Calculated properties

PET-OMat-S (machine-learned potential) predicts that the point defect Au$_{\mathrm{Cu}}$ in tetragonal LaCu$_{2}$Ge$_{2}$ [I4/mmm] (1 in 10) has a substitution energy E$_{sub}$ of -0.14 eV.
SevenNet-l3i5 (machine-learned potential) predicts that the point defect O$_{\mathrm{Cl}}$ (site 1 of 3) in monoclinic Na$_{3}$Ag$_{2}$Cl$_{5}$ [C2/m] (1 in 15) has a substitution energy E$_{sub}$ of 2.47 eV.
DFT (LDA) gives Mg substituting for Y in YScIn2N4 [Pmmm] (1 in 4) (remark: doubtful: it includes the strain energy of another functional's geometry) a substitution energy E$_{sub}$ of 2.88 eV.
PET-OMAD-S (machine-learned potential) predicts that the point defect Al$_{\mathrm{Si}}$ (site 1 of 8) in monoclinic Ti$_{7}$PtSi$_{8}$ [Pm] (1 in 16) has a substitution energy E$_{sub}$ of 0.41 eV.
DFT-r2SCAN gives the point defect Ag$_{\mathrm{Pt}}$ in orthorhombic Ti$_{2}$PtNiSi$_{2}$ [Pmn2$_{1}$] (1 in 4) a substitution energy E$_{sub}$ of 2.77 eV.
WC gives Sn substituting for Ga in CuZn2GaS4 [I-42m] (1 in 4) (remark: doubtful: it includes the strain energy of another functional's geometry) a substitution energy E$_{sub}$ of 1.82 eV.
DFT-r2SCAN predicts that the point defect Cd$_{\mathrm{Al}}$ in cubic AlIn$_{3}$N$_{4}$ [P$\bar{4}$3m] (1 in 4) has a substitution energy E$_{sub}$ of 5.14 eV.
MACE-MPA-0 (machine-learned potential) gives Mn substituting for Fe in LiFeP [P4/nmm] (1 in 8) a substitution energy E$_{sub}$ of -0.03 eV.
SevenNet-0 (machine-learned potential) gives the point defect As$_{\mathrm{Pb}}$ in tetragonal PbGe$_{3}$ [P$\bar{4}$m2] (1 in 8) a substitution energy E$_{sub}$ of -0.42 eV.
DFT-PBEsol predicts that Au substituting for Ag in B2 ScAg [Pm-3m] (1 in 16) has a substitution energy E$_{sub}$ of -1.13 eV.
DFT-PBE gives the point defect As$_{\mathrm{O}}$ (site 1 of 2) in rhombohedral Li$_{2}$TaNbO$_{6}$ [R3] (1 in 24) a substitution energy E$_{sub}$ of 6.33 eV.
DFT-r2SCAN predicts that the point defect Ti$_{\mathrm{V}}$ in monoclinic ZnV$_{2}$O$_{6}$ [C2] (1 in 8) (remark: doubtful: it includes the strain energy of another functional's geometry) has a substitution energy E$_{sub}$ of 0.70 eV.
DFT-r2SCAN predicts that As substituting for O (site 3 of 8) in SiO2 [P1] (1 in 16) (remark: doubtful: it includes the strain energy of another functional's geometry) has a substitution energy E$_{sub}$ of 6.50 eV.
DFT-PBE gives the point defect S$_{\mathrm{N}}$ (site 2 of 2) in orthorhombic Zr$_{4}$CN$_{3}$ [Cmmm] (1 in 12) a substitution energy E$_{sub}$ of 1.87 eV.
PET-OMat-S (machine-learned potential) gives Zr substituting for Nb in Ti2TaNbRu4 [R-3m] (1 in 4) a substitution energy E$_{sub}$ of -0.84 eV.
DFT (LDA) gives Al substituting for Sn (next to 3 Ge and 1 Si) in Sn2SiGe3 [P3m1] (1 in 8) a substitution energy E$_{sub}$ of -0.01 eV.
LAK gives the point defect As$_{\mathrm{Te}}$ in trigonal Pb$_{3}$S$_{2}$Te [P$\bar{3}$m1] (1 in 4) (remark: doubtful: it includes the strain energy of another functional's geometry) a substitution energy E$_{sub}$ of 1.72 eV.
PET-OMat-S (machine-learned potential) predicts that Pb substituting for Sb in CaMn2Sb2 [P-3m1] (1 in 12) has a substitution energy E$_{sub}$ of 1.01 eV.
DFT-PBE gives the point defect Ag$_{\mathrm{Cu}}$ in trigonal CuZnS$_{2}$ [P3m1] (under +2% of biaxial strain in the (0001) plane, 1 in 9) (remark: doubtful: it includes the strain energy of another functional's geometry) a substitution energy E$_{sub}$ of 0.54 eV.
DFT-PBE gives the point defect Si$_{\mathrm{B}}$ in calcite-type GaBO$_{3}$ (1 in 8) (remark: doubtful: it includes the strain energy of another functional's geometry) a substitution energy E$_{sub}$ of 2.58 eV.
PW91 predicts that Si substituting for In (site 1 of 5) in In5AlN6 [P3m1] (1 in 15) (remark: doubtful: it includes the strain energy of another functional's geometry) has a substitution energy E$_{sub}$ of -2.24 eV.
SevenNet-l3i5 (machine-learned potential) gives the point defect B$_{\mathrm{C}}$ in cubic diamond (C) (1 in 32) a substitution energy E$_{sub}$ of 1.03 eV.
DFT-PBE gives the point defect Pb$_{\mathrm{Ag}}$ in chalcopyrite AgGaSe$_{2}$ (1 in 8) a substitution energy E$_{sub}$ of 0.80 eV.
DFT-r2SCAN predicts that the point defect Ge$_{\mathrm{Al}}$ in wurtzite AlAs (1 in 24) (remark: doubtful: it includes the strain energy of another functional's geometry) has a substitution energy E$_{sub}$ of 2.14 eV.
PET-OMat-S (machine-learned potential) predicts that the point defect P$_{\mathrm{C}}$ in trigonal Hf$_{2}$TiCN$_{2}$ [P3m1] (1 in 4) has a substitution energy E$_{sub}$ of 1.28 eV.
DFT-PBEsol predicts that Ca substituting for Ba in BaIr2P2 [I4/mmm] (1 in 5) has a substitution energy E$_{sub}$ of 0.73 eV.
PBE+D3(BJ) predicts that Sn substituting for Bi (next to 4 Se and 2 Te) in BiSbSeTe2 [P1] (1 in 6) has a substitution energy E$_{sub}$ of 0.09 eV.
PET-OMat-S (machine-learned potential) predicts that Li substituting for Cd in MgCdSSe [P3m1] (1 in 9) has a substitution energy E$_{sub}$ of -0.59 eV.
PBE+D3 gives the point defect O$_{\mathrm{N}}$ in w-BN [P6$_{3}$mc] (1 in 18) (remark: doubtful: it includes the strain energy of another functional's geometry) a substitution energy E$_{sub}$ of 3.42 eV.
r2SCAN+rVV10 predicts that Sb substituting for Te in a sheet of InTe (1 in 18) (remark: doubtful: it includes the strain energy of another functional's geometry) has a substitution energy E$_{sub}$ of 1.56 eV.
DFT-PBEsol predicts that Se substituting for Sb (next to 1 Si) in Sr3Si2Sb4 [C2/c] (1 in 16) has a substitution energy E$_{sub}$ of -1.19 eV.
DFT-PBEsol gives the point defect Cr$_{\mathrm{Mo}}$ in orthorhombic WMoPt$_{2}$ [Pmm2] (1 in 8) a substitution energy E$_{sub}$ of 0.44 eV.